LAK on r²SCAN geometries gives an In atom (bonded to 5 O; to 6 O without the defect; 2.68 Å from the defect) at an O vacancy (charge +2; the missing O was bonded to 3 In and 1 Zn; nearest metals Zn at 1.8 Å, In at 2.5 Å, In at 2.7 Å, In at 2.7 Å and Zn at 3.0 Å) in a-In-Zn-O (cation ratio In:Zn = 1:1) (remark: such values missed their lab check, which had only other elements; a learned potential made the glass; includes a lasting rearrangement of the glass) a ¹¹⁵In nuclear quadrupole coupling constant (C_Q) of -189 MHz. r²SCAN predicts that an In atom (bonded to 4 O; to 5 O without the defect; 2.53 Å from the defect) at an O vacancy (charge 0; the missing O was bonded to 2 In and 1 Ga; nearest metals In at 1.8 Å, Ga at 1.8 Å, In at 2.5 Å, Ga at 3.6 Å and Ga at 3.6 Å) in amorphous In-Ga oxide (In:Ga = 1:2) (remark: such values missed their lab check, which had only other elements; a learned potential made the glass) has a ¹¹⁵In nuclear quadrupole coupling constant (C_Q) of -335 MHz and an electric field gradient asymmetry parameter of 0.79. HSE06 on r²SCAN geometries gives an In atom (bonded to 5 O at 2.02 to 2.51 Å) in amorphous InGaZnO_x (In/Ga/Zn molar ratio 2/3/1) (defect-free, melt-quenched sample 4) (remark: such values missed their lab check, which had only other elements; a learned potential made the glass) a ¹¹⁵In nuclear quadrupole coupling constant (C_Q) of 134 MHz. HSE06 on r²SCAN geometries predicts that an In atom (bonded to 5 O; 3.78 Å from the defect) at an O vacancy holding two H (charge 0; as two H on metals; the missing O was bonded to 1 In and 2 Ga; nearest metals Ga at 1.9 Å, Ga at 2.0 Å, In at 2.5 Å, In at 3.1 Å and In at 3.3 Å) in amorphous In-Ga oxide (In:Ga = 2:1) (remark: such values missed their lab check, which had only other elements; a learned potential made the glass) has a ¹¹⁵In nuclear quadrupole coupling constant (C_Q) of 315 MHz. LAK on r²SCAN geometries gives an In atom (bonded to 5 O; 2.51 Å from the defect) at an O vacancy (charge +2; the missing O was bonded to 3 In and 1 Zn; nearest metals Zn at 2.1 Å, In at 2.4 Å, In at 2.5 Å, In at 3.0 Å and Zn at 3.7 Å) in a-In-Zn-O (cation ratio In:Zn = 2:1) (remark: such values missed their lab check, which had only other elements; a learned potential made the glass; includes a lasting rearrangement of the glass) a ¹¹⁵In nuclear quadrupole coupling constant (C_Q) of -385 MHz. r²SCAN predicts that an In atom (bonded to 6 O; 2.86 Å from the defect) at interstitial H (charge -1; as a hydroxyl; nearest metals Zn at 2.4 Å, Zn at 2.4 Å, Zn at 2.6 Å, Zn at 2.8 Å and In at 2.9 Å) in a-In-Zn-O (cation ratio In:Zn = 1:5) (remark: such values missed their lab check, which had only other elements; a learned potential made the glass; it may ionize in a larger cell; metals trap two of the electrons, and in HSE06 such forms are almost never as stable as charge +1) has a ¹¹⁵In nuclear quadrupole coupling constant (C_Q) of -62 MHz and an electric field gradient asymmetry parameter of 0.62. HSE06 on r²SCAN geometries gives an In atom (bonded to 5 O; 3.04 Å from the defect) at interstitial H (charge +1; as a hydroxyl; nearest metals In at 2.6 Å, In at 2.7 Å, In at 2.8 Å, In at 2.9 Å and In at 3.0 Å) in a-In-Zn-O (cation ratio In:Zn = 5:1) (remark: such values missed their lab check, which had only other elements; a learned potential made the glass) a ¹¹⁵In nuclear quadrupole coupling constant (C_Q) of 180 MHz. HSE06 on r²SCAN geometries gives an In atom (bonded to 6 O; to 5 O without the defect; 3.84 Å from the defect) at an O vacancy holding two H (charge +2; as one H on metal and a hydroxyl; the missing O was bonded to 2 In and 2 Zn; nearest metals In at 2.1 Å, In at 2.2 Å, Zn at 2.6 Å, Zn at 3.1 Å and Zn at 3.2 Å) in amorphous In-Ga-Zn oxide (In:Ga:Zn = 2:1:3) (remark: such values missed their lab check, which had only other elements; a learned potential made the glass) a ¹¹⁵In nuclear quadrupole coupling constant (C_Q) of 94 MHz.